First-principles data

orthorhombic TiSi2 in No. 70, free-standing wire, 1.57 nm across and running along [100],, a shortest and c longest, Ti22Si44 per period, 66 atoms in total; r²SCAN (remark: partly reconstructed from the ideal cut); density of states at the Fermi level: 0.424 states/(eV atom)
tetragonal Pt2Si in No. 139, isolated 0.4 nm thick (001) slab, 3 atomic layers, symmetric Si termination; RPBE on rescaled r2SCAN geometries; density of states at the Fermi level: 0.136 states/(eV atom)
trigonal Cu2Al3 in No. 164, random vacancies on the Cu sublattice, 15% of Cu sites, equivalent to 6.0 per 100 total lattice sites; PBEsol; density of states at the Fermi level: 0.25 states/(eV atom)
cubic Al3Sc in No. 221, random substitution of aluminum by copper, 4% of Al sites, equivalent to 2.9 per 100 total lattice sites; LDA on PBEsol geometries; density of states at the Fermi level: 0.32 states/(eV atom)
tetragonal NbP in No. 109, free-standing wire, 1.58 nm across and running along [110],, 58 atoms per unit cell, composition Nb29P29; PBEsol on rescaled r2SCAN geometries (remark: partly reconstructed from the ideal cut; functionals differ widely on its moments); density of states at the Fermi level: 0.572 states/(eV atom)
AuAl2 in Fm-3m, free-standing 1.07 nm diameter [110] nanowire, 21 atoms per repeat, as Al14Au7; RPBE on rescaled r2SCAN geometries (remark: partly reconstructed from the ideal cut); density of states at the Fermi level: 0.407 states/(eV atom)
NiSi in Pnma, randomly placed Ag atoms on Ni sites, 6.2 per 100 lattice sites, or 12% of the Ni sites; PBEsol; density of states at the Fermi level: 0.31 states/(eV atom)
Ni in Fm-3m, free-standing 0.87 nm diameter [110] nanowire, 14 atoms per repeat; RPBE on rescaled PBEsol geometries; density of states at the Fermi level: 1.89 states/(eV atom)
Co in Fm-3m, free-standing 1.27 nm diameter [110] nanowire, 30 atoms per repeat; r2SCAN on rescaled PBEsol geometries; density of states at the Fermi level: 0.760 states/(eV atom)
ScAl in Pm-3m, free-standing 1.85 nm thick (111) film, 19 atomic layers, both faces Al-terminated; r²SCAN; density of states at the Fermi level: 0.440 states/(eV atom)
tetragonal Os2Al3 in No. 139, isolated 2.2 nm thick (110) slab, number of atomic layers N = 10; PBEsol on rescaled r2SCAN geometries; density of states at the Fermi level: 0.555 states/(eV atom)
hexagonal MoP in No. 187, isolated 3.02 nm thick (0001) slab, 19 atomic layers, Mo-terminated on both sides, ordered H adlayer of 5.5 atoms/nm² on the top surface; PBEsol on rescaled r2SCAN geometries; density of states at the Fermi energy per conductor atom: 0.536 states/(eV atom)
trigonal Pt2Al3 in No. 164, isolated 1.48 nm thick (01-12) slab, number of atomic layers N = 21; PBEsol + non-self-consistent spin-orbit coupling on rescaled r2SCAN geometries; density of states at the Fermi level: 0.315 states/(eV atom)
cubic Mo in No. 229, random substitution of molybdenum by magnesium, 6.0 defects per 100 lattice sites; LDA on PBEsol geometries; density of states at the Fermi level: 0.57 states/(eV atom)
cubic CoSi in No. 198, isolated 0.76 nm thick (111) slab, non-symmetric slab of 12 atomic layers, top terminated by Co at 0.71 Å above the next Si plane, ordered Cl adsorbate layer at 3 atoms/nm² on that face; RPBE on rescaled r2SCAN geometries (remark: functionals differ widely on its moments); density of states at the Fermi energy per conductor atom: 0.620 states/(eV atom)
tetragonal TaAs in No. 109, isolated 2.93 nm thick (001) slab, 20 atomic layers thick, inequivalent surfaces, Ta termination on top; r²SCAN (remark: magnetic here, unlike the bulk, perhaps spuriously); density of states at the Fermi level: 0.229 states/(eV atom)
cubic Ta in No. 229, random substitution of tantalum by rhodium, 3.0 defects per 100 lattice sites; r2SCAN on PBEsol geometries; density of states at the Fermi level: 1.1 states/(eV atom)
Ti in P63/mmc, free-standing 0.59 nm diameter [10-10] nanowire, 8 atoms per repeat; PBEsol on rescaled r2SCAN geometries (remark: partly reconstructed from the ideal cut); density of states at the Fermi level: 1.23 states/(eV atom)
orthorhombic PdSi in No. 62, free-standing wire, 0.73 nm across and running along [100],, 16 atoms per unit cell, composition Pd8Si8; PBEsol + non-self-consistent spin-orbit coupling on rescaled r2SCAN geometries (remark: partly reconstructed from the ideal cut); density of states at the Fermi level: 0.541 states/(eV atom)
NbAs in I41md, free-standing 4.12 nm thick (001) film, 28 atomic layers, unlike faces with the top one Nb-terminated; r²SCAN (remark: magnetic here, unlike the bulk, perhaps spuriously); density of states at the Fermi level: 0.152 states/(eV atom)
tetragonal TiAl in No. 123, free-standing wire, 1.01 nm across and running along [100],, indices of the four-atom cell, 20 atoms per repeat, Al10Ti10; r²SCAN (remark: magnetic here, unlike the bulk, perhaps spuriously); density of states at the Fermi level: 0.553 states/(eV atom)
hexagonal NbSi2 in No. 180, free-standing wire, 0.48 nm across and running along [0001],, 8 atoms per unit cell, composition Nb3Si5; r²SCAN (remark: partly reconstructed from the ideal cut; another spin state competes); density of states at the Fermi level: 0.270 states/(eV atom)
tetragonal Ru2Al3 in No. 139, antisite mixing between the sublattices, long-range order parameter S = 0.90 (S = 1 fully ordered, S = 0 fully random), ferromagnetic starting moments; r2SCAN on PBEsol geometries (remark: this functional tends to overestimate metals' moments; relaxed without spin); density of states at the Fermi level: 0.29 states/(eV atom); E − E_perfect per atom: 0.088 eV/atom
cubic IrAl in No. 221, random substitution of aluminum by magnesium, 12% of Al sites, equivalent to 6.1 per 100 total lattice sites; LDA on PBEsol geometries; density of states at the Fermi level: 0.13 states/(eV atom)
cubic CoAl in No. 221, carbon atoms inserted at random interstitial positions, defect-to-lattice-site ratio 11.8:100, initial spin moments aligned parallel; LDA on PBEsol geometries (remark: a cell changed shape, which a film might not allow; not fully relaxed); density of states at the Fermi level: 0.71 states/(eV atom)
tetragonal Ta2Si in No. 140, free-standing wire, 0.85 nm across and running along [001],, 18 atoms per unit cell, composition Ta12Si6; PBEsol on rescaled r2SCAN geometries (remark: functionals differ widely on its moments); density of states at the Fermi level: 0.710 states/(eV atom)
Al in Fm-3m, randomly placed Nb atoms on Al sites, 12.0 per 100 lattice sites; PBEsol; density of states at the Fermi level: 0.46 states/(eV atom)